The (10-1) facet of calcium cadmium oxide Ca2CdO3 (No. 15) was studied in r²SCAN, where its surface energy equals 0.8 J/m².
The (102) surface of Zr3Pt2CuIn2Sb (Amm2) was studied in r²SCAN, where its surface energy equals 1.1 J/m².
a half-Heusler HfIrBi(111) slab was studied in r²SCAN, where its surface energy equals 1.6 J/m².
The (101) facet of magnesium palladium oxide Mg2PdO4 (No. 74) was studied in r2SCAN+rVV10, where its surface energy equals 1.8 J/m².
The (010) surface of La2Cu3O6 (Cmmm) was studied in GGA-PBEsol, where its surface energy equals 0.3 J/m².
a Be2GeTe4(100) slab (No. 112) was studied in r2SCAN+rVV10, where its surface energy equals 0.5 J/m².
Within r²SCAN, the (023) surface of Sc3O4 (Cmcm) is found to have a surface energy of 1.3 J/m².
Within r²SCAN, a rosiaite-type MnSb2O6(0001) slab is found to have a surface energy of 0.7 J/m².